Crystal	Space group	System	Theory	Energy relative to the R3m phase [meV/atom]
2H-SiC	#186	starting prototype: wurtzite	MEAM (force field)	4.74